Simulation summary

Within r²SCAN, In3Al5PAs7 (space group R3m, rhombohedral) is found to have a calculated minimum direct band gap of 1.133 eV.
C6HI2N3O6 (space group C2, monoclinic) (at p = 1.5 GPa) was studied in evGW0@PBEsol, where its calculated minimum direct band gap equals 4.237 eV.